DFT (LDA) gives tetragonal CuZr$_{2}$Hf (space group P4/mmm, No. 123) (-0.8% (001) biaxial strain) (remark: without LO-TO splitting) a top zone-centre optical mode of 185 cm^-1.
DFT (LDA) gives LiCaZn4Ga2Al2 (space group C222) a mean atomic volume of 17.3 Å3/atom.
PET-MAD-S 1.6 (machine-learned potential) gives trigonal Al$_{3}$GaAs$_{3}$Sb (space group P3m1, No. 156) (+1.2% (0001) biaxial strain) a lowest zone-center optical phonon frequency (negative if imaginary) of 47.96 cm^-1.
B1WC predicts that HfZrSnSe6 (space group P312) (-1.5% biaxial strain in the (0001) plane) has a calculated minimum direct band gap of 1.001 eV.
DFT (r2SCAN) predicts that orthorhombic Ir$_{5}$Mo (space group Cmmm, No. 65) (at 16 gigapascals) (remark: without LO-TO splitting) has a top zone-centre optical mode of 248 cm^-1.
GFN1-xTB (tight binding) predicts that orthorhombic ordered AlAs$_{0.75}$Sb$_{0.25}$ (space group Pmm2, No. 25) (+0.5% (001) biaxial strain) has a mean atomic volume of 22.6 Å3/atom.
DFT-PBEsol predicts that monoclinic InAgMgSe$_{3}$ (space group Cm, No. 8) has an enthalpy of formation of -0.63 eV per atom.
BEEF-vdW gives tetragonal ordered Ba$_{0.25}$Ca$_{0.75}$S (space group P4/mmm, No. 123) (at 2 gigapascals) a calculated band gap E$_{g}$ of 2.34 eV.
hybrid DFT (HSE06) predicts that trigonal Ga$_{2}$AgAu$_{2}$Y (space group P$\bar{3}$m1, No. 164) has a density of states within about 0.2 eV of the Fermi energy of 0.386 states/eV per atom.
SCAN+rVV10 gives tetragonal In$_{3}$Hg$_{2}$Au$_{3}$Te$_{8}$ (space group P$\bar{4}$, No. 81) a calculated band gap E$_{g}$ of 0.00 eV.
PET-OMAD-S (machine-learned potential) predicts that orthorhombic AlGaScN$_{3}$ (space group Imm2, No. 44) (at 7.5 gigapascals) has a mean atomic volume of 9.4 Å3/atom.
r2SCAN+rVV10 gives Nb2Ni (space group C2/m) a density of states within about 0.4 eV of the Fermi energy of 0.814 states/eV per atom.
PBE0+SOC gives rhombohedral BiGaCd$_{2}$O$_{6}$ (space group R3, No. 146) (constrained to the Cd$_{2}$AlBiO$_{6}$ lattice) a lowest zone-center optical phonon frequency (negative if imaginary) of 95.18 cm^-1.
HISS+SOC gives monoclinic AlGa$_{2}$N$_{2}$As (space group Cm, No. 8) (constrained to the Ga$_{2}$AlN$_{2}$P lattice) (remark: doubtful) a calculated minimum direct band gap of 0.538 eV.
HSE06+D3(BJ) gives downeyite (SeO$_{2}$) (shear strain of +2.25% between the [110] and [001] directions) a calculated minimum direct band gap of 5.451 eV, a strain energy per atom of 0.204 meV atom⁻¹ and a shear stress τ of 0.202 GPa.
DFT (r2SCAN) predicts that 10H-SiC (space group P3m1) (+1% uniaxial strain along [0001], other dimensions held) has a total (electronic + ionic) dielectric constant of 10.0. In experiments on unstrained SiC (phase not stated), the static permittivity is 10.03.